| crystal | space group | system | functional | remark | result |
|---|---|---|---|---|---|
| monoclinic Ge5Si2C | Pm | neutral vacant C site, supercell size: 32 atoms | DFT (r2SCAN) | - | mean outward shift of the defect site's first shell of neighbours -0.251 Å; largest shift of a host atom 1.726 Å |
| monoclinic Fe4PdPtNi10 | P2/m | - | MACE-MPA-0 (machine-learned potential) | - | volume 11.8 Å³ per atom |
| hexagonal HfCoSn | P-62c | neutral Sn on the Co site (10-fold site), supercell size: 36 atoms | LDA (VWN) | - | density of states within about 0.4 eV of the Fermi level 0.452 states/eV per atom |
| rhombohedral Ca4Mg3 | R-3 | - | MEAM (force field) | - | lowest optical phonon at the zone centre (negative if imaginary) 85.14 cm⁻¹ |
| trigonal Pt7Cu2 | P-31m | - | r2SCAN+rVV10 | - | density of states within about 0.4 eV of the Fermi level 1.020 states/eV per atom |
| monoclinic SrB2S4 | P2/m | substitutional O impurity at the S site (site 2 of 2), 1 out of 16 | DFT (r2SCAN) | - | substitution energy -2.36 eV |
| rhombohedral Ga5N2P2Sb | R3m | (11-20) surface, 5.5 Å thick | HISS+SOC | doubtful: this k-mesh is coarse for a metal | ionization potential 5.09 eV |
| Ga2SeS | P-3m1 | sheet, 2 layers | HSE06@PBE | - | calculated band gap 2.62 eV |
| PbCuF4 | C2/m | (010) surface, 11.5 Å film | SevenNet-l3i5 (machine-learned potential) | - | surface energy 0.27 J/m² |
| BaNCOI | Pnma | (001) surface, 17.7 Å film | DFT (r2SCAN) | - | surface energy 0.34 J/m² |
| tetragonal NpAs2 (neptunium diarsenide) | P4/nmm | (100) surface, 5.9 Å thick | PBEsol+SOC | - | surface energy 1.47 J/m² |
| orthorhombic PdIn2 | Fddd | - | vdW-DF-cx | doubtful: it includes the strain energy of another functional's geometry | formation energy -0.38 eV per atom |